1. Pb2ZnTeO6 [C2/m]: DFT-HSE06 computed direct gap E_g^dir 3.50 eV, computed electronic band gap E_g with SOC included 2.82 eV, computed minimum direct band gap with spin-orbit coupling 3.50 eV
2. Zn(NH3)CO3 [Pna21]: r2SCAN+rVV10 computed direct gap E_g^dir 4.32 eV
3. RbKNp2Cl8 [P-1]: r2SCAN+U computed direct gap E_g^dir 2.65 eV, computed electronic band gap E_g with SOC included 2.45 eV
4. mercury nickel bromide (HgNi2Br6) [P-31m]: r2SCAN+U+rVV10 computed direct gap E_g^dir 2.54 eV, computed electronic band gap E_g with SOC included 2.40 eV
5. zirconium niobium oxide (ZrNbO4) [P21/c]: DFT-HSE06 computed direct gap E_g^dir 1.41 eV
6. chromium tungsten fluoride (Cr2WF8) [P-1]: DFT-HSE06 computed direct gap E_g^dir 2.28 eV
7. olivine-type CoPO4: GW (G₀W₀@r2SCAN) computed direct gap E_g^dir 2.01 eV, computed electronic band gap E_g with SOC included 1.97 eV, QP renormalization factor Z_VBM 0.60, QP renormalization factor Z_CBM 0.58
8. potassium vanadium chloride (KVCl3) [P63/mmc]: DFT-HSE06 computed direct gap E_g^dir 4.37 eV